First-principles data

PBE0-D3(BJ) on r2SCAN+rVV10 geometries gives one He atom in porous organosilicate glass (SiCOH) with a CH3:Si ratio of 2:3 (Si27C18O45H54 model) (remark: not checked against measurements; the glass is a bond-switching model) an E_sol (most stable site, vs. free gas, < 0 if bound, median of 5 cells) of -0.04 eV.
r2SCAN+rVV10 gives one HF molecule in amorphous SiO2 (remark: not checked against measurements; a learned potential made the glass) an E_sol (most stable site, vs. free gas, < 0 if bound, median of 5 cells) of -0.51 eV and a zero-point-corrected solution energy at the lowest-energy site (gas-phase reference, negative when bound, median over 5 cells) of -0.43 eV.